Calculated properties

Q: What does ωB97M-V//r2SCAN+rVV10 give for the reaction O-H* + HfCp(NMe2)3 → O-Hf(C5H5)(NMe2)2* + HNMe2 (HfCp(NMe2)3 = (cyclopentadienyl)tris(dimethylamido)hafnium) at a full inhibitor layer of HCOOH (bound by HCOOH + OH* → CHO2* + H2O; 4.1 per nm²), less one molecule per cell, on a-SiO₂ with an OH site density of 4.1 sites/nm² (A = 1.45 nm² per cell) (remark: not checked against measurements; from a constrained structure, not a true saddle; one patch of a glass that a learned potential made; other bonds change too; the slab has a lower form)?
A: The transition-state energy referenced to the reactants at infinite separation is -1.87 eV and the ΔE_TS = E_TS(with inhibitor) − E_TS(without inhibitor), best site on each surface is -0.16 eV.